At the r2SCAN meta-GGA level, monoclinic Ba5NiAu (C2/c, #15) shows a ρλ along the worst axis of 83.8 ×10⁻¹⁶ Ω m² and a spin polarization of the current of -6 %.
According to r2SCAN+rVV10, monoclinic LaEuBr4 (C2/c, #15) has a number of electrons in occupied 4f states per Eu atom of 7.0, a mean energy of the filled europium 4f states measured from the Fermi level of -1.48 eV, a number of electrons in occupied 4p states per Br atom of 5.3 and a mean energy of the filled bromine 4p states measured from the Fermi level of -5.99 eV.
According to r2SCAN meta-GGA, Ba2AgZn2 (C2/m) has a reflectance at a wavelength of 450 nm of 56 %, a reflectance at a wavelength of 550 nm of 63 %, a reflectance at a wavelength of 633 nm of 68 % and a reflectance at a wavelength of 650 nm of 69 %.
At the r2SCAN shifted to the HSE06 gap level, orthorhombic CsCuF5 (Immm, #71) shows a calculated absorption threshold measured from the band-gap energy of 0.10 eV, a photon energy hν at the 10 per micron onset of direct absorption of 2.60 eV, a coefficient of direct absorption for 589 nm light of 0.00 per μm and an ideal solar conversion efficiency of a 0.5 micron thick PV cell without phonon-assisted absorption of 10.2 %.
At the HSE06 hybrid DFT level, monoclinic NaLi2PbF8 (P2/m, #10) shows a calculated direct gap E_g^dir of 3.63 eV and a calculated electronic band gap E_g with SOC included of 3.62 eV.
At the r2SCAN meta-GGA level, La2Rh4SnSb3 (P-4m2) shows a number of electrons in occupied 5p states per Sb atom of 3.3 and a mean energy of the filled antimony 5p states measured from the Fermi level of -3.81 eV.
According to r2SCAN+rVV10, BaGdAgTe2Se (Cmcm) has a nearest-neighbour Ag–Se distance of 2.68 Å, a nearest-neighbour Ag–Te distance of 2.77 Å, a nearest-neighbour Gd–Se distance of 2.95 Å and a nearest-neighbour Ba–Se distance of 3.30 Å.
According to r2SCAN meta-GGA, hexagonal BaNi3Zn2 (P6/mmm, #191) has a ρλ along the worst axis of 26.3 ×10⁻¹⁶ Ω m².
According to r2SCAN+U, MgV4O8 (C2) has a second-order elastic constant C11 of 216 GPa, a second-order elastic constant C12 of 114 GPa, a second-order elastic constant C13 of 103 GPa, a second-order elastic constant C22 of 168 GPa, a second-order elastic constant C23 of 94.0 GPa and a second-order elastic constant C33 of 200 GPa.
At the r2SCAN+rVV10 shifted to the HSE06 gap level, CsKSiSe3 (C2/m) shows a refractive index n (λ → ∞) of 2.03, an electronic dielectric constant of 4.13, a n at 589 nm of 2.11, a birefringence Δn at long wavelengths of 0.117, a double refraction for 589 nm light of 0.141 and a reciprocal dispersive power of 17.
According to r2SCAN+rVV10, Hg3UBr6 (Pnnm) has an average volume per atom of 35.3 Å³/atom.
According to r2SCAN meta-GGA, La3Ni2Ru2P4 (P-3m1) has a ρλ along the worst axis of 97.1 ×10⁻¹⁶ Ω m².
According to r2SCAN meta-GGA, monoclinic Zr2Pt4Zn3 (C2/m, #12) has an average Zr Bader charge of 1.79 e, an average Pt Bader charge of -1.11 e and an average Zn Bader charge of 0.28 e.
According to r2SCAN meta-GGA, orthorhombic Hf2Ga3Al (Cmmm, #65) has a shear modulus of elasticity of 72.2 GPa, an E-modulus of 179 GPa, a Poisson coefficient of 0.24, a volumetric mass density of 9.54 g/cm3, a B of 115 GPa and an A_U of 0.10.
At the r2SCAN meta-GGA level, tetragonal Ba2MgPt3Ge4 (P-4m2, #115) shows a DOS at E_F of 0.48 per eV per atom.
According to r2SCAN meta-GGA, LuPb3 (Pm-3m) has an average QTAIM atomic volume of Lu of 18.8 Å³ and an average QTAIM atomic volume of Pb of 31.2 Å³.
At the r2SCAN meta-GGA level, tetragonal Hf4RhAl (I422, #97) shows a DOS at E_F of 0.62 per eV per atom.
According to r2SCAN meta-GGA, orthorhombic Ba6GaGe2 (Immm, #71) has a 5d-projected local density of states at the Fermi level per eV per barium atom of 0.48, a 4s-projected local density of states at the Fermi level per eV per gallium atom of 0.020, a 4p-projected local density of states at the Fermi level per eV per gallium atom of 1.32, a 4s-projected local density of states at the Fermi level per eV per germanium atom of 0.007 and a 4p-projected local density of states at the Fermi level per eV per germanium atom of 0.69.
At the r2SCAN+rVV10 level, monoclinic Y4Se3S2 (C2/m, #12) shows a DOS at E_F of 0.34 per eV per atom.
At the r2SCAN meta-GGA level, tetragonal ScCoIr2B (P4/mmm, #123) shows an average Sc Bader charge of 1.71 e, an average Co Bader charge of 0.18 e, an average Ir Bader charge of -0.88 e and an average B Bader charge of -0.13 e.
According to r2SCAN shifted to the HSE06 gap, K2PuO3 (C2/m) has a refractive index n (λ → ∞) of 1.90, an electronic dielectric constant of 3.59, a n at 589 nm of 1.97, a birefringence Δn at long wavelengths of 0.194, a double refraction for 589 nm light of 0.273 and a reciprocal dispersive power of 11.
According to r2SCAN+rVV10, rhombohedral AgMgIn4Se8 (R3m, #160) has a second-order elastic constant C11 of 79.9 GPa, a second-order elastic constant C12 of 58.3 GPa, a second-order elastic constant C13 of 51.1 GPa, a second-order elastic constant C33 of 75.7 GPa, a second-order elastic constant C44 of 8.9 GPa and a second-order elastic constant C14 of 3.8 GPa.
At the HSE06 hybrid DFT level, mullite-type Bi2Ga2Al2O9 shows a calculated bandgap of 4.33 eV.
According to r2SCAN shifted to the HSE06 gap, tetragonal Na2CaNbF8 (I-4m2, #119) has a calculated absorption threshold measured from the band-gap energy of 0.10 eV, a photon energy hν at the 10 per micron onset of direct absorption of 6.92 eV, a coefficient of direct absorption for 589 nm light of 0.00 per μm and an ideal solar conversion efficiency of a 0.5 micron thick PV cell without phonon-assisted absorption of 3.0 %.
At the r2SCAN meta-GGA level, triclinic La4CoSi (P-1, #2) shows a shear modulus of elasticity of 13.8 GPa, an E-modulus of 36.8 GPa, a Poisson coefficient of 0.33, a volumetric mass density of 6.06 g/cm3, a B of 36.3 GPa and an A_U of 3.3.
At the r2SCAN shifted to the HSE06 gap level, CaMgHgF6 (P42nm) shows a refractive index n (λ → ∞) of 1.50, an electronic dielectric constant of 2.26, a n at 589 nm of 1.51, a birefringence Δn at long wavelengths of 0.028, a double refraction for 589 nm light of 0.029 and a reciprocal dispersive power of 59.
According to r2SCAN meta-GGA, orthorhombic RaSi2O2N2 (Pbcn, #60) has an average QTAIM atomic volume of Ra of 25.9 Å³, an average QTAIM atomic volume of Si of 3.1 Å³, an average QTAIM atomic volume of O of 15.8 Å³ and an average QTAIM atomic volume of N of 16.3 Å³.
According to r2SCAN meta-GGA, Ca3Pt2As4 (C2/m) has a DOS(E_F) (with SOC) of 0.33 per eV per atom.
At the r2SCAN+U+rVV10 level, monoclinic CsHgFe2Cl8 (C2, #5) shows a nearest-neighbour Fe–Cl distance of 2.22 Å, a nearest-neighbour Hg–Cl distance of 2.56 Å and a nearest-neighbour Cs–Cl distance of 3.47 Å.
At the r2SCAN meta-GGA level, orthorhombic Zr6AlSe2 (Pnnm, #58) shows an enthalpy of formation of -0.85 eV per atom.
According to r2SCAN meta-GGA, Mg3In12Sn (P4/mmm) has an average QTAIM atomic volume of Mg of 8.7 Å³, an average QTAIM atomic volume of In of 28.7 Å³ and an average QTAIM atomic volume of Sn of 28.3 Å³.
At the r2SCAN meta-GGA level, YMg5Ni (Cmcm) shows an average QTAIM atomic volume of Y of 19.2 Å³, an average QTAIM atomic volume of Mg of 17.1 Å³ and an average QTAIM atomic volume of Ni of 44.3 Å³.